Calculated properties

Formula; Symmetry; System; experimental value; Method; Remark; Result
In₂NAs; P4̄m2; -; -; GGA-PBE; -; energy of formation 0.13 eV per atom
ScBN₂; P6̄m2; -; -; rVV10; -; "density 3.061 g/cm³; mean distance to the nearest neighbour 1.866 Å; lattice constant a 3.232 Å; lattice constant c 5.023 Å; mean distance from the Sc site to its 3 nearest neighbours 1.866 Å"
ScInN₂; R3̄m; -; -; SevenNet-0 (machine-learned potential); -; volume 12.2 Å³ per atom
MgZn3Te4; Cm; -; -; SevenNet-l3i5+D3(BJ) (machine-learned potential); -; volume 29.6 Å³ per atom
ZrW₃N₄; C2/m; -; -; r²SCAN; doubtful: it includes the strain energy of another functional's geometry; energy of formation -0.40 eV per atom
CuPt-ordered InGaP2; R3m; +1.5% biaxial strain in the (0001) plane, other dimensions held; -; GGA-PBE; -; "hole mass (harmonic mean over directions) 0.130 m_e; energy relative to the unstrained cell 4.889 meV/atom; mean in-plane stress, positive in tension 2.228 GPa"
demicheleite-(Br) (bismuth sulfobromide); -; +0.75% [010] uniaxial strain; -; PET-OMat-S+D3(BJ) (machine-learned potential); -; "energy relative to the unstrained cell 0.233 meV/atom; uniaxial stress, positive in tension 0.354 GPa"
rock-salt titanium carbide; Fm3̄m; biaxially strained by +3% in the (111) plane; -; r²SCAN; without LO-TO splitting; top optical phonon 476 cm⁻¹
SiH4; Cmcm; on the lattice of GeH4; -; LDA; -; density of states within about 0.2 eV of the Fermi level 0.141 states/eV per atom
TiCo₆Ge₆; P6/mmm; biaxially strained by +2% in the (112̄0) plane; -; GGA-PBEsol; -; volume 12.9 Å³ per atom
CO₂ (carbon dioxide); P4₂/mnm; -; CO2 (cubic, Pa-3): density 1.56 g/cm³ (194 K); GGA-PBE; -; "density 2.334 g/cm³; mean distance to the nearest neighbour 1.469 Å; lattice constant a 5.402 Å; lattice constant c 2.147 Å; shortest distance from C to another atom 1.469 Å"
Ba₂ZrHfO₆; P4/mmm; same cell size and shape as Ba₂ZrTiO₆; -; GGA-PBE; doubtful; hole mass (harmonic mean over directions) 1.166 m_e
AgEuHfWO₆; F4̄3m; -; -; GGA-PBEsol; -; largest spin moment on one atom 6.710 μB
Lu₁₂FeNi₂Ga₂; I4/mmm; -; -; GGA-PBE; -; largest spin moment on one atom 0.000 μB
GaLuO₃; R3̄; -; -; GGA-PBE; -; energy of formation -2.69 eV per atom
C3Si7; I-4m2; -; -; PET-OMat-S (machine-learned potential); -; volume 14.8 Å³ per atom
HfZrNb₂O₈; P4̄m2; under biaxial strain of +3% in the (001) plane, other dimensions fixed; -; LDA; doubtful; density of states within about 0.4 eV of the Fermi level 0.500 states/eV per atom
TaNbNi₆; P4/mmm; -; -; PET-OMat-S (machine-learned potential); -; bulk modulus 209 GPa
Ti2HfCN2; Immm; -; -; PET-OMat-S (machine-learned potential); -; energy of formation -1.51 eV per atom
Fe4Co3Ni; Im-3m; -; -; LDA; -; "density of states within about 0.2 eV of the Fermi level 1.211 states/eV per atom; spin polarisation near the Fermi level -75.46 %; largest spin moment on one atom 2.567 μB"
PtCu₃Al₆; Pm; +2% [001] uniaxial strain; -; LDA; -; calculated band gap 0.00 eV
rock-salt CdTe; Fm-3m; on the lattice of HgTe; CdTe (6-coordinate, Fm-3m): bulk modulus 68.7 GPa (high-pressure phase); GGA-PBEsol; -; bulk modulus 56 GPa
NbSnSe₄; P3̄m1; -; -; r2SCAN+rVV10; doubtful: it includes the strain energy of another functional's geometry; energy of formation -0.65 eV per atom
La₂TiO₅; Pnma; biaxially strained by +2% in the (001) plane; -; GGA-PBEsol; -; "longest distance from La to its first shell of neighbours 2.569 Å; strain normal to the (001) plane -2.465 %"